First-principles data

crystal  space group  case  theory  remark  result
SrPdSi₃  I4mm  -  DFT (r2SCAN)  -  a-axis resistivity at 300 K 18 μΩ-cm; c-axis resistivity at 300 K 37 μΩ-cm
dipotassium hexafluorotitanate  P6₃mc  positive charge carriers (holes)  r2SCAN + SOC  The holes are so heavy that they may hop rather than move in bands, which the calculation assumes  thermopower S with 1e+18 carriers/cm³ at 300 K 830 μV K⁻¹; thermopower S with 1e+19 carriers/cm³ at 300 K 631 μV K⁻¹; thermopower S with 1e+20 carriers/cm³ at 300 K 433 μV K⁻¹; thermopower S with 1e+21 carriers/cm³ at 300 K 238 μV K⁻¹
monoclinic copper difluoride  -  -  hybrid DFT (HSE06)  -  electronic part of the relative permittivity (εel) 2.51; real part of the refractive index 1.58; optical anisotropy Δn 0.097; normal-incidence reflectance below the band gap 0.051; αe 2.75 Å³ per formula unit
Ba4Bi2O  P21/m  electrons  HSE06 + SOC  -  thermopower S with 1e+18 carriers/cm³ at 900 K -324 μV K⁻¹; thermopower S with 1e+19 carriers/cm³ at 900 K -297 μV K⁻¹; thermopower S with 1e+20 carriers/cm³ at 900 K -158 μV K⁻¹; thermopower S with 1e+21 carriers/cm³ at 900 K -56 μV K⁻¹